First-principles data

Task: estimate the PBEsol result for a (110) slab of tetragonal In5Zr4Sc [P4/mmm] (slab thickness = 8.8 Å).
Answer: mean density of states in a window of roughly ±0.2 eV centred on E_F 1.009 states/eV per atom

Q: What does HSE06 give for a neutral Ag vacancy defect in monoclinic AgYCa2Se4 [P2/m] (supercell of 32 atoms) (remark: doubtful: the k-mesh, or the interpolation on it, may be too coarse)?
A: The calculated widest gap in the density of states around E_F is 1.408 eV.

Q: What does r2SCAN give for tetragonal Ni2ScGe3 [I4/mmm]?
A: The mean density of states in a window of roughly ±0.4 eV centred on E_F is 0.487 states/eV per atom.

Q: What does PBEsol give for the (100) surface of Na2CdGeO4 [I-4] (10.3 Å film)?
A: The γ_surf is 0.8 J m⁻².

Q: What does PBEsol give for hexagonal In3Pt2Ca3 [P-62m] (remark: without LO-TO splitting)?
A: The ω_max(Γ) is 219 cm-1.

Task: estimate the r2SCAN result for the (11-20) surface of CaMgAu2 [R-3m] (4.7 Å film).
Answer: mean density of states in a window of roughly ±0.2 eV centred on E_F 0.430 states/eV per atom

Task: estimate the PBEsol result for trigonal NiCoMo [P3m1].
Answer: calculated bandgap 0.0 eV

Q: What does r2SCAN give for Co substituting for Ni in CaNiN [P42/mmc] (1 in 8) (remark: doubtful)?
A: The total spin moment per cell is 0.915 μ_B.

Q: What does r2SCAN give for the (110) surface of IrCoGe2 [Fm-3m] (8.5 Å film)?
A: The magnetic moment per atom is 0.4 μB/atom.

Q: What does r2SCAN give for a (010) film of Nb3WMo2 (about 8 Å thick ({100} on the underlying tetragonal axes), with Re for the outermost Mo)?
A: The mean density of states in a window of roughly ±0.2 eV centred on E_F is 0.973 states/eV per atom.

Task: estimate the r2SCAN+D3(BJ)-ATM result for a neutral Ti-on-Sr antisite defect (site 2 of 2) in trigonal Ti2NbSr3O9 [P-3m1] (supercell of 30 atoms).
Answer: mean density of states in a window of roughly ±0.4 eV centred on E_F 0.239 states/eV per atom

Q: What does MVS give for a neutral Al vacancy defect in orthorhombic Al2In2NP3 [Pmm2] (supercell of 32 atoms) (remark: doubtful: the moment doesn't fit the electron count, so bands are partly filled on this k-mesh)?
A: The total spin moment per cell is 2.351 μ_B and the highest spin magnetic moment among all atomic sites is 0.330 μ_B.

Q: What does WC give for a (100) slab of tetragonal AlIn2Zr [I4/mmm] (slab thickness = 10.3 Å) (remark: doubtful)?
A: The mean density of states in a window of roughly ±0.2 eV centred on E_F is 0.630 states/eV per atom.

Q: What does PBEsol give for a (010) slab of orthorhombic ZnRh2Y2 [Immm] (slab thickness = 11.6 Å)?
A: The vacuum work function is 3.6 eV.

Q: What does HSE06 give for a neutral Sn vacancy defect (next to 2 Ca, 2 Mg and 8 Sn) in tetragonal Sn6MgCa [P4/mmm] (supercell of 32 atoms)?
A: The mean density of states in a window of roughly ±0.4 eV centred on E_F is 0.411 states/eV per atom.

Task: estimate the HSE06 result for the (001) surface of Pd8Ga2Ge [Immm] (11.4 Å film) (remark: doubtful: it includes the strain energy of another functional's geometry).
Answer: γ_surf 1.4 J m⁻²

Task: estimate the HSEsol result for Au incorporated on the Ni sublattice (next to 4 Ni and 8 Pt) in monoclinic Ni3Pt4Cr [C2/m] (1 out of 12).
Answer: mean density of states in a window of roughly ±0.4 eV centred on E_F 0.294 states/eV per atom, spin polarization P close to the Fermi level -14.08 %, total spin moment per cell 28.66 μ_B and highest spin magnetic moment among all atomic sites 3.082 μ_B

Task: estimate the HSE06 result for a (110) slab of monoclinic WBaN3 [C2/m] (slab thickness = 14.9 Å).
Answer: calculated bandgap 2.1 eV

Q: What does r2SCAN give for Sb incorporated on the S sublattice (site 4 of 4) in rhombohedral Cd5MgS6 [R3] (4.17% Sb substitution)?
A: The cell parameter a is 7.181 Å, the unit-cell parameter c is 20.38 Å, the avg. dopant–NN distance (4 neighbors) is 2.759 Å and the change in average atomic volume is 1.456 %.

Q: What does HSE06 give for the (010) surface of Si2CGe [C2/m] (5.3 Å film) (remark: doubtful: it includes the strain energy of another functional's geometry)?
A: The γ_surf is 1.0 J m⁻².

Q: What does LDA give for Ni incorporated on the Pt sublattice in rhombohedral AuPt [R-3m] (1 out of 16)?
A: The mean density of states in a window of roughly ±0.4 eV centred on E_F is 0.758 states/eV per atom.

Task: estimate the HSE06 result for Ni incorporated on the Ru sublattice in monoclinic RuLa2Ca2 [P2/m] (1 out of 6) (remark: doubtful: it includes the strain energy of another functional's geometry).
Answer: substitutional energy 0.2 eV

Task: estimate the r2SCAN result for a neutral Ag vacancy defect (site 3 of 3) in orthorhombic BiAg3Au4 [Pmma] (supercell of 32 atoms) (remark: doubtful: the cell, or its vacuum, may be too small for this result).
Answer: average outward displacement of the defect's nearest neighbors 0.004 Å and maximum change in position of a host atom 0.317 Å

Task: estimate the r2SCAN+SOC result for a neutral Zn-on-Mo antisite defect in tetragonal ZnPd6Mo [P4/mmm] (vs. pure elements, 32 atoms/cell).
Answer: defect formation energy -1.4 eV